Calculated properties

[ωB97X-D3(BJ)] gaseous CFCl2Br⁻, doublet, anion of: bromodichlorofluoromethane: angle between the C–Cl and C–F bonds = 109 degrees